Q: What does r2SCAN give for Ti<sub>6</sub>CuAl (P-6m2)?
A: The intraband plasma frequency is 1.33 eV, the root mean square (RMS) electron velocity on the Fermi surface is 1.25 ×10⁵ m/s, the ρ<sub>0λ</sub> product is 37.9 ×10⁻¹⁶ Ω m², the ħω_p,min is 1.30 eV, the maximum plasma frequency is 1.37 eV and the ρλ product along the best axis is 35.4 ×10⁻¹⁶ Ω m².